Calculated properties

Within r2SCAN+rVV10, MeCHO adsorbed on amorphous SiO2 with 2.1 OSiMe3 and 2.1 OH per nm² (undissociated, 0.69 molecules/nm²) (remark: distant slab atoms move, so it may depend on the cell's size; one small patch, and a learned potential made the glass; the surface is metastable, as it has a lower form; at best metastable, as a reacted form is lower in r2SCAN+rVV10) is found to have a substrate deformation energy E_def,sub of 0.18 eV, an adsorbate distortion energy of 0.02 eV, an interaction energy of the deformed adsorbate and surface of -0.82 eV and a nonlocal dispersion contribution to the adsorption energy of -0.23 eV.

Ru(EtCp)2 adsorbed on β-Si3N4(0001) with 6.0 NH2 and 6.0 NH per nm² (undissociated, 0.67 molecules/nm²) was studied in r2SCAN+rVV10, where its substrate deformation energy E_def,sub equals 0.05 eV, its adsorbate distortion energy equals 0.02 eV, its interaction energy of the deformed adsorbate and surface equals -0.84 eV and its nonlocal dispersion contribution to the adsorption energy equals -0.54 eV.

clean p(2×2) Si(100) with tilted (buckled) surface dimers and adsorbed MoO2Cl2 (undissociated, 0.85 molecules/nm²) was studied in r2SCAN+rVV10 (remark: at best metastable, as a reacted form is lower in r2SCAN+rVV10), where its substrate deformation energy E_def,sub equals 1.31 eV, its adsorbate distortion energy equals 2.73 eV, its interaction energy of the deformed adsorbate and surface equals -7.12 eV, its nonlocal dispersion contribution to the adsorption energy equals -0.37 eV, its change in zero-point energy upon adsorption equals 0.01 eV and its largest harmonic wavenumber of the adsorbed species equals 794 cm⁻¹.

Within r2SCAN+rVV10, GaMe3 adsorbed on fluorinated α-Al2O3(0001), with 15.3 bridging F per nm² (coverage 0.73 per nm², intact) is found to have a substrate deformation energy E_def,sub of 0.00 eV, an adsorbate distortion energy of 0.01 eV, an interaction energy of the deformed adsorbate and surface of -0.41 eV and a nonlocal dispersion contribution to the adsorption energy of -0.29 eV.

Within r2SCAN+rVV10, HfCp(NMe2)3 adsorbed on bare anatase TiO2(101) (undissociated, 0.52 molecules/nm²) (remark: the gap nearly closes, so it's sensitive to the cell and method) is found to have a substrate deformation energy E_def,sub of 1.04 eV, an adsorbate distortion energy of 1.74 eV, an interaction energy of the deformed adsorbate and surface of -4.37 eV and a nonlocal dispersion contribution to the adsorption energy of -0.91 eV.

Ti(C5Me5)(OMe)3 adsorbed on bare Cu(111) (undissociated, 0.67 molecules/nm²) was studied in r2SCAN+rVV10, where its substrate deformation energy E_def,sub equals 0.13 eV, its adsorbate distortion energy equals 0.28 eV, its interaction energy of the deformed adsorbate and surface equals -1.93 eV and its nonlocal dispersion contribution to the adsorption energy equals -0.98 eV.

Within r2SCAN+rVV10, Ru(acac)3 adsorbed on hydroxylated monoclinic HfO2(-111), with 2.3 terminal OH and 2.3 bridging OH per nm² (undissociated, 0.57 molecules/nm²) (remark: partly dissociated, with a bond stretched by over 18%) is found to have a substrate deformation energy E_def,sub of 1.34 eV, an adsorbate distortion energy of 2.74 eV, an interaction energy of the deformed adsorbate and surface of -6.36 eV and a nonlocal dispersion contribution to the adsorption energy of -1.18 eV.

Within r2SCAN+rVV10, adsorbed C2H6 on the NH-terminated TiN(111) surface, with NH groups occupying all of the next N positions (undissociated, 1.08 molecules/nm²) (remark: an idealized termination) is found to have a substrate deformation energy E_def,sub of 0.00 eV, an adsorbate distortion energy of 0.00 eV, an interaction energy of the deformed adsorbate and surface of -0.23 eV and a nonlocal dispersion contribution to the adsorption energy of -0.17 eV.